Simulation summary

At the PBE level, YLuO3 (P3m1) (+1.5% biaxial strain in the (0001) plane) shows a minimum optical phonon frequency ω<sub>min</sub> at the Γ point (imaginary modes negative) of 114.2 1/cm, an ε<sub>∞</sub> (isotropic average) of 4.484, an isotropically averaged refractive index n(λ → ∞) of 2.118 and a birefringence Δn (n<sub>e</sub> − n<sub>o</sub>) of -0.029. At the PBEsol level, MgCdZn<sub>2</sub>S<sub>4</sub> (magnesium cadmium zinc sulfide) (P3m1) ((0001) biaxial strain, ε = -1%) shows a minimum optical phonon frequency ω<sub>min</sub> at the Γ point (imaginary modes negative) of 41.01 1/cm, an ε<sub>∞</sub> (isotropic average) of 5.630 and an isotropically averaged refractive index n(λ → ∞) of 2.373. According to PET-OMat-S (machine-learned potential), AuCuIn4 (I422) has a minimum optical phonon frequency ω<sub>min</sub> at the Γ point (imaginary modes negative) of 32.56 1/cm. At the r2SCAN level, InAlSb<sub>2</sub> (indium aluminum antimonide) (P-4m2) (at a pressure of 2 GPa) shows a minimum optical phonon frequency ω<sub>min</sub> at the Γ point (imaginary modes negative) of 49.49 1/cm. At the PET-OMat-S (machine-learned potential) level, hexagonal PrCu₃C₂ (P6/mmm) shows a minimum optical phonon frequency ω<sub>min</sub> at the Γ point (imaginary modes negative) of 105.4 1/cm. At the r2SCAN level, MoP (molybdenum phosphide) (I4<sub>1</sub>md) shows a minimum optical phonon frequency ω<sub>min</sub> at the Γ point (imaginary modes negative) of 149.7 1/cm. According to PBEsol, intermetallic ScZn<sub>2</sub> (P6/mmm) (at a pressure of 3 GPa) has a minimum optical phonon frequency ω<sub>min</sub> at the Γ point (imaginary modes negative) of 118.0 1/cm. According to PBE, SeTeZn<sub>2</sub> (P-4m2) ((100) biaxial strain, ε<sub>∥</sub> = +1%, ε<sub>⊥</sub> = 0) has a minimum optical phonon frequency ω<sub>min</sub> at the Γ point (imaginary modes negative) of 60.34 1/cm.